DFT results

formula; space group; system; method; remark; result
Mg3Au; P63/mmc; (0001) surface, 17.0 Å film; PBEsol; doubtful; N(E) within ~0.2 eV of EF 0.346 states/eV per atom
WZrSi2; Pmc2_1; -; r2SCAN+SOC; -; N(E) within ~0.2 eV of EF 0.642 states/eV per atom
LaScSi; I4/mmm; -; PBE; -; N(E) within ~0.2 eV of EF 1.285 states/eV per atom
SrZn2Si2; Imm2; -; LDA; -; N(E) within ~0.2 eV of EF 0.252 states/eV per atom
FeCo2Ni2; C2/m; -; PBE; -; "N(E) within ~0.2 eV of EF 1.013 states/eV per atom; DOS spin polarization near EF -70.03 %; largest atomic spin magnetic moment 2.605 Bohr magnetons"
CdGeSe3; R3m; 2D form, 3 layers; PBE; -; N(E) within ~0.2 eV of EF 0.607 states/eV per atom
PdPb2; I4/mcm; (101) surface, 4.4 Å film; LDA; -; N(E) within ~0.2 eV of EF 0.453 states/eV per atom
In; I4/mmm; (001) surface, 6.5 Å film; PBE; doubtful; N(E) within ~0.2 eV of EF 0.579 states/eV per atom